YBiS2Se (space group P2/m) by rev-vdW-DF2 => formation energy -1.2 eV per atom
TaVAl (space group Imma) by MACE-MPA-0 (machine-learned potential) => volume 16 Å³ per atom
Au1 In2 Pt1 Ti2 (space group P$\bar{6}$m2) by MACE-MPA-0 (machine-learned potential) => volume 18 Å³ per atom
Mg1 Se2 Te4 Zn5 (space group P3m1) by HSE06 => computed band gap 1.7 eV
S2 Se2 Te1 Ti1 (space group P$\bar{1}$), +1.2% biaxial strain in the (100) plane by rVV10 => energy relative to the unstrained cell 1.694 meV/atom, mean in-plane stress, positive in tension 0.915 GPa
Cl4 K1 Na1 Tl2 (space group P2/m) by HISS+SOC => computed smallest direct gap 4.539 eV
Mg1 Na2 Si1 Te4 (space group I$\bar{4}$2m) by HSE06 => mean electron effective mass 0.32 electron masses
sodium biselenate (space group I$\bar{4}$) by HSE06 => density 3.310 g/cm³, mean distance to the nearest neighbour 1.732 Å, lattice constant a 4.872 Å, lattice constant c 7.058 Å, mean distance from the H site to its 4 nearest neighbours 1.631 Å
La3HfSc2Ga6 (space group Cmmm) by BLYP (remark: doubtful: it includes the strain energy of another functional's geometry) => formation energy -0.4 eV per atom
TlRhF6 (space group R-3) by rev-vdW-DF2 (remark: doubtful) => hole mass (harmonic mean over directions) 5.354 m_e
C1 Cs1 F1 O3 Sr1 (space group P$\bar{6}$m2), -0.75% biaxial strain in the (11-20) plane by SevenNet-0 (machine-learned potential) => energy relative to the unstrained cell 0.523 meV/atom, mean in-plane stress, positive in tension -0.618 GPa
Al3 In2 N5 (space group R3m) by DD-RSH-CAM => computed band gap 2.5 eV